HSE run on single oxygen vacancy flanked by 2 N that substitute for 2 O, near the interface of amorphous SiO2 on amorphous InGaZnO4, 1.3 Å into the amorphous InGaZnO4 from interface 1 (remark: one site in one model; a lower structure may be missing; the defect moves or rebonds away from this site; an unsure charge correction; not checked against measurements) finished: passivation energy E_pass with N2 and O2 molecules as atom reservoirs, negative for exothermic, at mid-gap E_F of amorphous InGaZnO4 = 7.22 eV